In3 La2 Sc1 Te6 in Cm | TM (remark: doubtful: it includes the strain energy of another functional's geometry) | energy of mixing from ScInTe2 and LaInTe2 in the R3m structure 15.38 meV/atom